First-principles data

Zr2Nb2Fe4AsP3 (Pm) was studied in PET-OMat-S (machine-learned potential), where its bulk modulus B equals 208 GPa. Ag12AlSn3 (P4/mmm) was studied in PBEsol, where its bulk modulus B equals 104 GPa. Within PET-OMat-S (machine-learned potential), GeSi3C3Sn (Amm2) is found to have a bulk modulus B of 131 GPa. Within SevenNet-l3i5 (machine-learned potential), AgAuCu2F12 (C2) is found to have a bulk modulus B of 46 GPa. Within PBEsol, Y2Hf2N3 (C2/m) is found to have a bulk modulus B of 167 GPa. Within r²SCAN, BaP3 (C2/m) is found to have a bulk modulus B of 46 GPa. Within PBEsol, Ta4Ga2C (Pbam) is found to have a bulk modulus B of 201 GPa. BaCaCo5Ge4 (Cm) was studied in PET-OMat-S (machine-learned potential), where its bulk modulus B equals 55 GPa. Within PBEsol, Ca2LaCu (P4mm) is found to have a bulk modulus B of 27 GPa. VCrFe (P4/nmm) was studied in PET-OMat-S (machine-learned potential), where its bulk modulus B equals 182 GPa. RbK2Br3 (P1) was studied in r²SCAN, where its bulk modulus B equals 15 GPa. BeCd3SeTe3 (Cm) was studied in HSE06, where its bulk modulus B equals 45 GPa.